Simulation summary

According to revPBE, the (11-20) surface of Hf2N2S [No. 194] (5.3 Å thick layer) (remark: doubtful: it includes the strain energy of another functional's geometry) has a surface energy γ of 1.22 J m-2.
According to PBEsol, the (0001) surface of ilmenite MgTiO3 (13.9 Å thick layer) has a surface energy γ of 1.12 J m-2.
According to PBE+rVV10L, the (11-20) surface of wurtzite InN [P63mc] (7.1 Å film) (remark: doubtful: it includes the strain energy of another functional's geometry) has a surface energy γ of 1.50 J m-2.
According to PET-OMat-S (machine-learned potential), the (110) surface of ordered W0.5Mo0.5N [No. 107] (4.0 Å thick layer) has a surface energy γ of 1.66 J m-2.
According to SevenNet-0 (machine-learned potential), the (11-20) surface of Co2GaAl2 [No. 156] (8.0 Å thick layer) has a surface energy γ of 1.49 J m-2.
At the PBE level, the (010) surface of CoPtAl2 [No. 26] (20.6 Å thick layer) (remark: doubtful: it includes the strain energy of another functional's geometry) shows a surface energy γ of 1.93 J m-2.
At the LDA level, the (11-20) surface of wurtzite CdTe [P63mc] (13.8 Å film) (remark: doubtful: it includes the strain energy of another functional's geometry) shows a surface energy γ of 0.31 J m-2.
At the PW91 level, the (110) surface of B3 MgSe (6.3 Å thick layer) (remark: doubtful: it includes the strain energy of another functional's geometry) shows a surface energy γ of 0.47 J m-2.
According to LDA, the (11-20) surface of ordered Cd0.8Hg0.2S [No. 160] (8.4 Å thick layer) (remark: doubtful: it includes the strain energy of another functional's geometry) has a surface energy γ of 0.47 J m-2.
At the PET-MAD-S 1.6 (machine-learned potential) level, the (11-20) surface of PbZnS2 [No. 160] (5.8 Å thick layer) shows a surface energy γ of 0.37 J m-2.
According to r2SCAN, the (100) surface of ZrCuSiP [P4/nmm] (3.6 Å film) (remark: doubtful: it includes the strain energy of another functional's geometry) has a surface energy γ of 1.67 J m-2.
At the vdW-DF-cx level, the (001) surface of fcc Co (5.2 Å thick layer) (remark: doubtful: it includes the strain energy of another functional's geometry) shows a surface energy γ of 3.40 J m-2. Experiment gives Co (Fm-3m) a mean surface energy of 1.95 J/m² (solid at melting point).
According to SevenNet-l3i5 (machine-learned potential), the (010) surface of Pt2GeSi [P21/m] (5.5 Å film) has a surface energy γ of 1.11 J m-2.
At the CHGNet 0.3.0+D3(BJ) (machine-learned potential) level, the (110) surface of chalcopyrite MgSiAs2 [I-42d] (12.6 Å film) shows a surface energy γ of 0.67 J m-2.
According to PBE, the (11-20) surface of CuInSSe [P3m1] (6.0 Å film) (remark: doubtful: it includes the strain energy of another functional's geometry) has a surface energy γ of 0.24 J m-2.
At the r2SCAN level, the (001) surface of baddeleyite-type TiO2 [No. 14] (5.0 Å thick layer) shows a surface energy γ of 0.82 J m-2. As measured, TiO2 (rutile, P42/mnm) has a mean surface energy of 2.2 J/m² (calorimetry).